With MACE-MPA-0 (machine-learned potential), we obtain for the (101) surface of Rb2OsO4 in I-42m (5.1 Å film) a specific surface energy of 0.2 J/m².

Calculations on the neutral Cr vacancy (V_{Cr}) (14-fold site) in IrCr5 in No. 123 (calculated in a cell of 24 atoms) with DFT (PBEsol) yield a mean outward displacement of first-shell atoms from the defect site of -0.011 angstrom and a greatest distance moved by any host atom of 0.035 angstrom.